First-principles data

formula  system  functional  result
gaseous GeH(NH2)2  name: diamidohydridogermanium  ωB97M-V//ωB97X-D3(BJ)  ΔE for cation relaxation from the neutral equilibrium structure -1.22 eV; energy change of the anion on relaxation from the neutral geometry -0.84 eV
gaseous SbH2(SH)  name: dihydrido(sulfanyl)antimony  ωB97M-V//ωB97X-D3(BJ)  ΔE for cation relaxation from the neutral equilibrium structure -0.63 eV
gaseous Pd(allyl)H  name: (allyl)hydridopalladium  ωB97M-V//ωB97X-D3(BJ)  energy change of the cation on relaxation from the neutral geometry (with rearrangement) -1.79 eV; energy change of the anion on relaxation from the neutral geometry -0.32 eV
gaseous ReF4  name: rhenium tetrafluoride  ωB97M-V//ωB97X-D3(BJ)  ΔE for cation relaxation from the neutral equilibrium structure -1.45 eV
gaseous Hf(NEt2)4  name: tetrakis(diethylamido)hafnium  ωB97M-V//ωB97X-D3(BJ)  ΔE for cation relaxation from the neutral equilibrium structure -0.51 eV
gaseous AuCl(PF3)  name: chloro(trifluorophosphine)gold  ωB97M-V//ωB97X-D3(BJ)  ΔE for cation relaxation from the neutral equilibrium structure -0.15 eV; energy change of the anion on relaxation from the neutral geometry -0.83 eV
gaseous WFCl3  name: trichlorofluorotungsten  ωB97M-V//ωB97X-D3(BJ)  ΔE for cation relaxation from the neutral equilibrium structure -0.36 eV; energy change of the anion on relaxation from the neutral geometry -1.12 eV
gaseous AlCl(OH)2  name: chlorodihydroxoaluminium  ωB97M-V//ωB97X-D3(BJ)  ΔE for cation relaxation from the neutral equilibrium structure -0.83 eV
gaseous HOBr  name: hypobromous acid  ωB97M-V//ωB97X-D3(BJ)  ΔE for cation relaxation from the neutral equilibrium structure -0.16 eV; energy of the optimised anion (weakly bound fragments) relative to the anion at the neutral geometry -1.66 eV
gaseous TiCp(NMe2)  name: (cyclopentadienyl)(dimethylamido)titanium  ωB97M-V//ωB97X-D3(BJ)  energy change of the cation on relaxation from the neutral geometry (with rearrangement) -0.30 eV
gaseous SiFBr2  name: dibromofluorosilyl radical  ωB97M-V//ωB97X-D3(BJ)  ΔE for cation relaxation from the neutral equilibrium structure -1.25 eV; energy change of the anion on relaxation from the neutral geometry -0.97 eV
gaseous WH2F  name: fluorodihydridotungsten  ωB97M-V//ωB97X-D3(BJ)  ΔE for cation relaxation from the neutral equilibrium structure -0.22 eV; energy change of the anion on relaxation from the neutral geometry -0.45 eV